First-principles data

SrMg₂BiSb (space group P3m1, trigonal) by HSE06 + SOC → intrinsic carrier density at 600 K 9e+15 cm⁻³, intrinsic carrier density at 900 K 3e+17 cm⁻³
Au₂B₂SeS₃ (space group C2, monoclinic) by r2SCAN + SOC → intrinsic carrier density at 900 K 3.2e+15 cm⁻³
Ag₃Sn₂Si₃P₆ (space group I4̄3m, cubic) by HSE06 + SOC → intrinsic carrier density at 300 K 5.9e+15 cm⁻³, intrinsic carrier density at 600 K 1.8e+18 cm⁻³, intrinsic carrier density at 900 K 1.6e+19 cm⁻³
Cu3N (space group Pm-3m) by r2SCAN + SOC (remark: The undoped crystal's own electrons and holes change the coefficient by 10 μV/K or more up to 10¹⁸ per cm³ at 300 K, up to 10²⁰ at 600 K and up to 10²⁰ at 900 K, and the second set's often at heavier doping and lower temperature too. Those values, of which some even have their sign reversed, hang on the gap, and on giving electrons and holes the same relaxation time. r2SCAN usually makes a gap too narrow. HSE06 gives these bands a gap of 0.76 eV) → intrinsic carrier density at 300 K 5.2e+17 cm⁻³, intrinsic carrier density at 600 K 1.1e+19 cm⁻³, intrinsic carrier density at 900 K 4.2e+19 cm⁻³
CdZnTeSe (space group Cc, monoclinic) by HSE06 + SOC → intrinsic carrier density at 900 K 7.4e+14 cm⁻³
1T-PtS₂ by HSE06 + SOC → intrinsic carrier density at 600 K 6.4e+14 cm⁻³, intrinsic carrier density at 900 K 9e+16 cm⁻³
Cu₂InGaSe₄ (space group I4̄2m, tetragonal) by r2SCAN + SOC (remark: The undoped crystal's own electrons and holes change the coefficient by 10 μV/K or more up to 10¹⁹ per cm³ at 300 K, up to 10¹⁹ at 600 K and up to 10²⁰ at 900 K, and the second set's often at heavier doping and lower temperature too. Those values, of which some even have their sign reversed, hang on the gap, and on giving electrons and holes the same relaxation time. r2SCAN usually makes a gap too narrow. HSE06 gives these bands a gap of 0.78 eV) → intrinsic carrier density at 300 K 3.3e+17 cm⁻³, intrinsic carrier density at 600 K 2.9e+18 cm⁻³, intrinsic carrier density at 900 K 9.6e+18 cm⁻³
Ag6SeSF2 (space group P1) by HSE06 + SOC → intrinsic carrier density at 900 K 2.9e+16 cm⁻³
Ba₂LaAg₅Se₆ (space group C2/m, monoclinic) by HSE06 + SOC → intrinsic carrier density at 900 K 5.5e+14 cm⁻³
CdZn₃Se₄ (space group P4̄3m, cubic) by r2SCAN + SOC → intrinsic carrier density at 900 K 3e+15 cm⁻³
InSiTe₃ (space group P3̄1m, trigonal) by r2SCAN + SOC (remark: The undoped crystal's own electrons and holes change the coefficient by 10 μV/K or more up to 10¹⁸ per cm³ at 600 K and up to 10¹⁹ at 900 K, and the second set's often at heavier doping and lower temperature too. Those values, of which some even have their sign reversed, hang on the gap, and on giving electrons and holes the same relaxation time. r2SCAN usually makes a gap too narrow. HSE06 gives these bands a gap of 0.81 eV) → intrinsic carrier density at 300 K 2.4e+14 cm⁻³, intrinsic carrier density at 600 K 2.3e+17 cm⁻³, intrinsic carrier density at 900 K 3.5e+18 cm⁻³
Al₂SbP (space group I4̄2d, tetragonal) by HSE06 + SOC → intrinsic carrier density at 900 K 1.9e+15 cm⁻³
SrLaAsTe (space group R3m, rhombohedral) by HSE06 + SOC → intrinsic carrier density at 600 K 8.1e+14 cm⁻³, intrinsic carrier density at 900 K 6.4e+16 cm⁻³
Cu2ZnGeTe4 (space group I-4) by HSE06 + SOC → intrinsic carrier density at 300 K 5.7e+15 cm⁻³, intrinsic carrier density at 600 K 6.7e+17 cm⁻³, intrinsic carrier density at 900 K 4.7e+18 cm⁻³
C15 PrPt₂ by r2SCAN + SOC (remark: The undoped crystal's own electrons and holes change the coefficient by 10 μV/K or more up to 10²¹ per cm³ at 300 K, up to 10²¹ at 600 K and up to 10²¹ at 900 K, and the second set's often at heavier doping and lower temperature too. Those values hang on the overlap, and on giving electrons and holes the same relaxation time) → intrinsic carrier density at 300 K 1.4e+21 cm⁻³, intrinsic carrier density at 600 K 1.5e+21 cm⁻³, intrinsic carrier density at 900 K 1.7e+21 cm⁻³
CaAs2 (space group P21/m) by r2SCAN + SOC (remark: The undoped crystal's own electrons and holes change the coefficient by 10 μV/K or more up to 10¹⁹ per cm³ at 300 K, up to 10¹⁹ at 600 K and up to 10²⁰ at 900 K, and the second set's often at heavier doping and lower temperature too. Those values, of which some even have their sign reversed, hang on the overlap, and on giving electrons and holes the same relaxation time. r2SCAN can close a real gap) → intrinsic carrier density at 300 K 4.1e+18 cm⁻³, intrinsic carrier density at 600 K 1.6e+19 cm⁻³, intrinsic carrier density at 900 K 4.2e+19 cm⁻³